Computed values

Calculations on monoclinic Zn$_{2}$SnSeS$_{3}$ in Cm with HSEsol yield a calculated band gap E$_{g}$ of 1.9 eV.
Calculations on a trigonal Rb$_{2}$YScS$_{4}$(11$\bar{2}$0) slab in P$\bar{3}$m1 (5.9 Å thick film) with HISS yield a calculated band gap E$_{g}$ of 3.1 eV.
With HSE06+D3(BJ), we obtain for an atomically thin sheet of monoclinic Hf$_{2}$Zr$_{2}$S$_{7}$Se in Cm (2L) a calculated band gap E$_{g}$ of 1.7 eV.
Calculations on a sheet of W2SnS5Te in Cm (1 layer) with MS-PBEl yield a calculated band gap E$_{g}$ of 0.5 eV.